Simulation summary

- Al8OsW11O48 in P1, #1: r²SCAN0 average volume per atom 15 Å³/atom
- CaRh3Si2 in Imma, #74, neutral Ca-site vacancy (V_{Ca}): DFT (r2SCAN) ΔM_tot per vacancy 0.00 Bohr magnetons
- Na2Ba4O5(0001) in R-3m, #166: band alignment in G0W0 (on r²SCAN's bands) ionisation energy of the most stable surface (G₀W₀) 3.73 eV, G0W0 electron affinity -0.86 eV
- TlRh2O4 in Fd-3m, #227: DFT (r2SCAN) calculated E_gap 0.0 eV
- Ca2NiTeO6 in P2_1/c, #14: DFT (r2SCAN) elastic shear modulus 73 GPa, E 188 GPa
- KSn2I4Cl in Cmcm: hybrid DFT (HSE06) calculated E_gap 1.9 eV
- TiTaPd6 in P63/mmc: DFT (r2SCAN) compression modulus 213 GPa
- Sr3Mg2As2Se2 in R-3m, #166: hybrid DFT (HSE06) calculated E_gap 2.1 eV
- PdPtIn2(2 1 1) in Fm-3m, #225: DFT (r2SCAN) specific surface energy 1.0 J/m2
- Mg2SnSiN4 in I-42m: DFT (r2SCAN) formation energy -0.9 eV atom⁻¹
- CsTe4 in P2_1/c, #14, H interstitial (H_{i}): r²SCAN+rVV10 binding energy Eb of one inserted H atom -0.73 eV, volume change on inserting one H atom 25.6 Å^3, Δμ_tot of the cell upon incorporation of a single H atom 0.00 Bohr magnetons
- FrGaTe2 in I4/mcm: r²SCAN+rVV10 area-weighted mean surface energy from the Wulff construction 0.25 J/m2, equilibrium crystal shape (ECS) flatness 1, Wulff shape elongation 1.14, degree of sphericity of the equilibrium crystal habit 0.95, formation energy of a 5-nanometer particle -0.736 eV atom⁻¹
- delafossite YCuO2 in R-3m, #166: r²SCAN+U elastic shear modulus 36 GPa, E 100 GPa
- wurtzite aluminum monophosphide in P6_3mc, #186: hybrid DFT (HSE06) magnetic moment per atom 0.0 μB per atom
- HfSn2O6(1 0 0) in P4_2/mnm, #136: DFT (r2SCAN) specific surface energy 1.5 J/m2
- Mn3P in I-4, #82: DFT (r2SCAN) D_calc 6.20 g cm⁻³, decomposition energy (negative if stable) 24 meV/atom, E_coh 3.66 eV atom⁻¹, density of states at the Fermi level 0.60 per eV per atom [expt.: density = 6.7 g/cm³]
- MgCdFe15Ge7O32 in R3m, #160: r²SCAN+U (remark: the magnetic order is undecided) largest local moment 3.60 Bohr magnetons, magnetisation μ0M 0.00 T, ferromagnetic stabilization energy relative to the lowest competing magnetic order -10 meV per magnetic atom
- NiReSbO7 in P-3, #147: r²SCAN+U+rVV10 formation energy -1.6 eV atom⁻¹
- KInNb2B4O12 in Pc, #7: hybrid DFT (HSE06) calculated E_gap 3.8 eV
- Li2Zn3Sn2S8 in P-4, #81: DFT (r2SCAN) D_calc 3.59 g cm⁻³, decomposition energy (negative if stable) 27 meV/atom, E_coh 3.41 eV atom⁻¹
- Ba3AgCdS3F3 in C222, #21: HSEsol average volume per atom 22 Å³/atom
- titanium(III) bromide in Fddd, #70: r²SCAN+rVV10 calculated lowest direct bandgap 0.68 eV
- Nb2SiSe2 in P6_3/mmc, #194: DFT (r2SCAN) D_calc 6.18 g cm⁻³, decomposition energy (negative if stable) 211 meV/atom, E_coh 5.21 eV atom⁻¹, density of states at the Fermi level 0.39 per eV per atom
- lanthanum dialuminide in P6_3/mmc, #194: DFT (r2SCAN) formation energy -0.5 eV atom⁻¹ [expt.: LaAl2 (Fd-3m): formation enthalpy = -36 kcal/mol (298 K)]
- CsNaCa2Re2O10 in P2_1/m, #11: DFT (r2SCAN) D_calc 5.02 g cm⁻³, decomposition energy (negative if stable) 29 meV/atom, E_coh 5.41 eV atom⁻¹
- BaAuAs in P6_3/mmc, #194: DFT (r2SCAN) elastic shear modulus 34 GPa, E 85 GPa
- TiS3 in P21/m: derived from HSE06, and from the study of doping limits (r²SCAN+rVV10, against HSE06's band edges) doping-limit window width 2.76 eV
- PbY8In7O24(1 0 0) in P-1, #2: DFT (r2SCAN) specific surface energy 1.3 J/m2
- Cd2SiO4 in Fd-3m: DD-r²SCANH with spin-orbit coupling calculated E_gap 4.1 eV
- Cs2InGaF6(1 1 1) in Fm-3m, #225, same facet, different termination: r²SCAN+rVV10 (remark: may be polar) specific surface energy 0.5 J/m2
- Co2ScO2(BO3) in Pbam, #55: DFT (r2SCAN) compression modulus 172 GPa
- RbYHf2O6 in P2_1/m, #11: r²SCAN+rVV10 elastic shear modulus 96 GPa, E 244 GPa